Calculated properties

According to DFT-LDA, cubic HfAu2In in Fm-3m has a formation energy from the elements of -0.47 eV atom⁻¹.